According to PBEsol, MgCaTe2 (P3m1, no. 156) ((0001) biaxial strain, ε_∥ = +3.6%, ε_⊥ = 0) has an energy relative to the unstrained structure of 17.68 meV/atom and an average of the two in-plane principal stresses (tension taken as positive) of 1.952 GPa. At the PBE level, a 2D sheet of BiSb3Se3Te3 (-1.2% in-plane biaxial strain) (remark: doubtful) shows an ionization potential (IP) of 4.78 eV. At the GFN1-xTB (tight binding) level, SnC7 (P-43m, no. 215) shows a directional harmonic mean hole mass ⟨1/m_h*⟩⁻¹ of 0.567 m0, a shear modulus (VRH average) of 184.3 GPa, an isotropic Young's modulus in the Voigt–Reuss–Hill (VRH) scheme of 471.7 GPa, an elastic modulus C11 of 530.2 GPa and an elastic modulus C12 of 269.9 GPa. According to PBE, SnCuNi2 (P4/mmm, no. 123) (ordered, space group P4/mmm, 67% unlike pairs) has a density of 9.156 g/cm^3, an average distance from each atom to its closest neighbor of 2.595 Å, a length of lattice vector a of 6.301 Å and a lattice constant c of 5.475 Å. At the PBE level, Al2Fe3Ba3 (P63/mmc, no. 194) shows a length of lattice vector a of 6.088 Å and a lattice constant c of 13.27 Å. At the r2SCAN level, MoTi3Si4 (Pm, no. 6) shows a V/N of 14.5 Å³/atom. At the PBEsol level, BiSnCo2 (P21, no. 4) (external pressure of 4 GPa) shows a D(E) averaged from about 0.2 eV below to about 0.2 eV above E_F of 1.054 states/eV per atom. At the PBEsol+D3 level, CSi5 (I-4m2, no. 119) (+1.5% shear deformation between [100] and [001]) shows a D(E) averaged from about 0.2 eV below to about 0.2 eV above E_F of 0.058 states/eV per atom.